Calculated properties

Within PBEsol, Si: silicon with 3 C and 2 N added, structure 5aee42 is found to have an energy referenced to the starting point of -0.59 eV. Al2O3: α-Al2O3 with 1 C and 2 Ga added, and 1 Al and 1 O removed, in charge state −1, structure 9b2ba8 was studied in PBEsol, where its energy referenced to the starting point equals -2.08 eV. SiO2: α-quartz with 2 C, 1 O and 2 H added, structure a7edff was studied in PBEsol, where its energy referenced to the starting point equals -0.39 eV. Within r2SCAN, HfO2: polar orthorhombic HfO2 with 2 Si added, and 2 Hf and 1 O removed, in charge state +2, structure 26dfe8 is found to have an energy referenced to the starting point of -0.88 eV. GaN: GaN with 1 F, 1 O and 2 H added, and 1 Ga and 1 N removed, in charge state −1, structure 80e9b8 was studied in PBEsol, where its energy referenced to the starting point equals -6.81 eV. Within PBEsol, SiC: 4H-SiC with 1 C, 1 O and 1 P added, in charge state −1, structure f4385c is found to have an energy referenced to the starting point of 1.91 eV. Cu(111) + 2 Si + 2 H (structure 203104) was studied in r2SCAN, where its energy referenced to the starting point equals -1.44 eV. Within PBEsol, WSe2: monolayer WSe2 with 2 O added and 1 Se removed, structure e770d3 is found to have an energy referenced to the starting point of -0.19 eV.